DFT results

Formula	Symmetry	Case	Functional	Remark	Result
monoclinic Ti₈C₄O₃	C2/m, No. 12	face: (2 0 -1)	r2SCAN	-	γ_(201̄) for the most stable termination 1.28 J m-2; WF of the (201̄) termination with the lowest surface energy 2.47 eV
SrCa7V8O16	C2	(100) surface	r2SCAN	may be polar	specific surface energy 0.98 J m-2
Cu2PdTe6	P-31m	-	r²SCAN+rVV10	-	average volume per atom 23.7 Å³/atom
cubic lead polonide (100) surface	Fm3̄m, No. 225	-	band alignment in G0W0 (on r²SCAN's bands)	-	E_vac − E_VBM at the G0W0 level 5.25 eV; EA (G0W0) 4.52 eV; G0W0 hole injection barrier from silicon at the most stable surface -0.69 eV; quasiparticle barrier height min(Φe, Φh) from Si at the G_0W_0 level -0.69 eV; G₀W₀ quasiparticle conduction-band discontinuity at the lowest-energy face with respect to Si 0.10 eV
monoclinic BaSe₂S (011) surface	P2₁, No. 4	-	r2SCAN	-	specific surface energy 0.36 J m-2
triclinic Pt₇Sn₈ReS₈	P1, No. 1	-	r²SCANh	-	average volume per atom 19.5 Å³/atom
rhombohedral Zn₂ScSbO₆	R3, No. 146	-	r²SCAN+rVV10	-	K0 194 GPa
MgV4O8	Imm2	-	r²SCAN+U	-	average volume per atom 11.2 Å³/atom
trigonal titanium(IV) carbonate	P3̄, No. 147	-	r²SCAN+rVV10	-	net magnetic moment μ 0.00 μ_B/atom
SrRh2Ga3	Cmcm	(001) surface	RPBE	-	energy of adsorption of CO (GGA-RPBE) -2.11 eV
monoclinic Ba₃Nb₄O₁₃ (100) surface	C2/c, No. 15	-	G₀W₀@r²SCAN, with the vacuum from r²SCAN	about 0.7 eV more on a face of like energy	depth of the G0W0 conduction band minimum below the vacuum level at the most stable surface 0.95 eV; G₀W₀ ionization energy (IE) of the lowest-energy facet 7.62 eV
rhombohedral GaAlAsP	R3m, No. 160	F at an interstitial site (Fᵢ)	the study of a defect (r²SCAN, against HSE06's band edges)	-	defect formation energy at mid-gap under the most favorable growth conditions 1.79 eV; energy to form the interstitial from its elemental reservoir at a mid-gap Fermi level -2.92 eV
cubic Ni₂SnO₄	Fd3̄m, No. 227	-	r²SCAN+U	-	average volume per atom 11.2 Å³/atom
MgPd2Al	P4/mmm	-	r2SCAN	-	average volume per atom 15.0 Å³/atom
Li2Si	R-3m	(10-11) surface	r²SCAN+rVV10	-	WF 2.72 eV
rhombohedral Ce₂NiRh₃ (101̄4) surface	R3̄m, No. 166	-	r2SCAN	-	specific surface energy 1.54 J m-2